Simulation summary

SiCl* on tetragonal MoSi<sub>2</sub>(110) (Mo/Si termination)
functional: rev-vdW-DF2
Bader net charge Q<sub>ads</sub>: -0.37 e
Δφ on adsorption at 1.25 nm² per adsorbate: 0.31 eV
upper end of the adsorbate's harmonic vibrational spectrum: 573 cm⁻¹

benzaldehyde adsorbed on amorphous SiO2 with 4.1 F per nm², coverage 0.69 per nm², intact
functional: r²SCAN+rVV10
remark: one small patch, and a learned potential made the glass; the surface is metastable, as it has a lower form
sum of the net atomic Bader charges over the adsorbate: 0.02 e
ΔE<sub>vac</sub> on adsorption: -0.52 eV

cyclo[C(C(C)(CH2))CH(O)CHC(C)CHCH] adsorbed on Ru(0001)
functional: rev-vdW-DF2
Bader net charge Q<sub>ads</sub>: -1.78 e
Δφ on adsorption at 1.59 nm² per adsorbate: -0.52 eV
upper end of the adsorbate's harmonic vibrational spectrum: 3083 cm⁻¹

Ti(OMe)4 adsorbed on fluorinated monoclinic HfO2(-111), with 18.3 F per nm², molecular adsorption, coverage 0.76 nm⁻²
functional: r²SCAN+rVV10
remark: the surface is metastable, as it has a lower form; a bond of the surface opens
sum of the net atomic Bader charges over the adsorbate: 0.26 e
ΔE<sub>vac</sub> on adsorption: -1.86 eV